DFT results

Task: estimate the HSE result for the (010) facet of strontium hafnate [Cmcm, #63] (terminated by O over Hf2O2, from the bulk band edges).
Answer: ionization potential 6.56 eV

Q: What does HSE give for the (102) facet of SbAsS3 [Pnma, #62] (terminated by a half layer of S over Sb, from the bulk band edges)?
A: The ionization potential is 5.78 eV.

Q: What does r2SCAN+rVV10 give for the (11-1) facet of C12H12CdI2N6 [P-1, #2] (terminated by 2 H over 2 H and C2I, from the bulk band edges)?
A: The ionization potential is 5.90 eV.

Task: estimate the r²SCAN result for the (101) facet of TlTaS3 [Pnma, #62] (terminated by Tl (out of TlS2) over S, Tl, 2 S (out of TlS2) and Ta, from the bulk band edges).
Answer: ionization potential 4.66 eV

Q: What does HSE give for the (010) surface of C26H36Cd2N2S6 [P-1] (ending in H over Cd, from the bulk band edges)?
A: The ionization potential is 5.82 eV.

Task: estimate the HSE result for the (101) facet of MnAlSi [I4mm, #107] (terminated by a half layer of Si over Mn, from the bulk band edges).
Answer: ionization potential 5.04 eV

Task: estimate the HSE result for the (110) facet of fluorite-type barium chloride (terminated by a half layer of BaCl2 over BaCl2, from the bulk band edges).
Answer: ionization potential 7.53 eV

Q: What does r²SCAN give for the (011) surface of Ba2ZrF8 [Pnma] (ending in F over Ba, F, F and 2 F, from the bulk band edges)?
A: The ionization potential is 7.64 eV.

Q: What does HSE give for the (010) facet of thulium tantalate [P2/c, #13] (terminated by 2 O over Tm, from the bulk band edges) (remark: 4f levels left out)?
A: The ionization potential is 8.84 eV.

Task: estimate the r2SCAN+U result for the (100) facet of BaCoF4 [Cc, #9] (terminated by BaCoF4 over BaCoF4, from the bulk band edges).
Answer: ionization potential 5.22 eV

Q: What does r2SCAN+U give for the (111) facet of SrV4O9 [P4/n, #85] (terminated by O (out of VO2) over O (out of VO2), VO (out of VO2), O, VO (out of VO2) and O, from the bulk band edges)?
A: The ionization potential is 6.31 eV.

Task: estimate the r2SCAN+U result for the (10-1) facet of CoB2S4O16 [P2_1/c, #14] (terminated by O (out of 3 O) over O, S, a half layer of O, O, S, BO, 2 O (out of 3 O) and Co, from the bulk band edges).
Answer: ionization potential 9.64 eV

Task: estimate the HSE result for the (0001) surface of AgAsSeO6 [P312] (ending in half a plane of Ag over 3 O, from the bulk band edges).
Answer: ionization potential 5.93 eV

Task: estimate the HSE result for the (0001) facet of BiGeTe3 [P-31m, #162] (terminated by 3 Te over Ge, from the bulk band edges).
Answer: ionization potential 5.10 eV

Q: What does r2SCAN+rVV10 give for the (010) facet of NaErCl4 [P2/c, #13] (terminated by 2 Cl over Na, from the bulk band edges) (remark: 4f levels left out)?
A: The ionization potential is 7.70 eV.

Task: estimate the r2SCAN+U result for the (001) facet of monoclinic strontium cobalt tungstate (terminated by a half layer of Sr over O, from the bulk band edges).
Answer: ionization potential 3.56 eV

Q: What does r²SCAN give for the (100) facet of CuAu-ordered GaAlN2 [P-4m2, #115] (terminated by AlN over GaN, from the bulk band edges)?
A: The ionization potential is 6.09 eV.

Q: What does HSE give for the (103) surface of Ba2Zn3As2O2 [I4/mmm] (ending in BaZn over As, from the bulk band edges)?
A: The ionization potential is 3.20 eV.

Task: estimate the r²SCAN result for the (001) surface of Ba2Pd(AsO4)2 [C2/m] (ending in O over O and Ba, from the bulk band edges).
Answer: ionization potential 5.52 eV

Q: What does HSE give for the (101) facet of MgHgCd2Se4 [I-42m, #121] (terminated by a half layer of Hg over Se, from the bulk band edges)?
A: The ionization potential is 6.66 eV.

Q: What does r2SCAN+U give for the (010) surface of α-MnMoO4-type CrVO4 [C2/m] (ending in 2 O (out of 6 O) over Cr, half a plane of V, 4 O (out of 6 O) and Cr2V2O4, from the bulk band edges)?
A: The ionization potential is 6.77 eV.

Task: estimate the HSE result for the (11-1) facet of Ca5(BO3)3F [Cm, #8] (terminated by Ca2OF over O, from the bulk band edges).
Answer: ionization potential 6.01 eV

Q: What does HSE give for the (100) facet of silica [I-43m, #217] (terminated by a half layer of O over Si, from the bulk band edges)?
A: The ionization potential is 11.56 eV.
In the lab, SiO2 (amorphous) shows an ionisation energy of 9.4 eV.

Q: What does HSE give for the (110) facet of pyrochlore scandium disilicate (terminated by a half layer of ScSi over 2 O, from the bulk band edges)?
A: The ionization potential is 7.54 eV.

Q: What does r²SCAN give for the (01-12) facet of barium arsenate [R-3m, #166] (terminated by O over Ba, from the bulk band edges)?
A: The ionization potential is 6.15 eV.

Task: estimate the r²SCAN result for the (101) surface of Bi2Cu2O2TeSe [P4mm] (ending in Bi over O, from the bulk band edges).
Answer: ionization potential 3.75 eV

Task: estimate the HSE result for the (10-1) surface of double perovskite Ca2FeOsO6 [P21/c] (ending in half a plane of O over half a plane of O, O, Ca2FeOs, O, 2 O, 2 O and O, from the bulk band edges).
Answer: ionization potential 5.81 eV

Q: What does r2SCAN+rVV10 give for the (001) facet of Ca3MgTe4 [P4/mmm, #123] (terminated by CaTe over MgTe, from the bulk band edges)?
A: The ionization potential is 4.31 eV.

Q: What does r²SCAN give for the (103) surface of AgCuHgGeS4 [I-4] (ending in S over Ge, from the bulk band edges)?
A: The ionization potential is 5.46 eV.

Q: What does HSE give for the (101) facet of Sr4As2O [I4/mmm, #139] (terminated by Sr over As, from the bulk band edges)?
A: The ionization potential is 2.84 eV.

Task: estimate the r2SCAN+rVV10 result for the (001) surface of In2GeTe [I-42d] (ending in half a plane of In over GeTe, from the bulk band edges).
Answer: ionization potential 4.59 eV

Task: estimate the r²SCAN result for the (001) facet of RuPSe [P2_1/c, #14] (terminated by P over Se, from the bulk band edges).
Answer: ionization potential 5.29 eV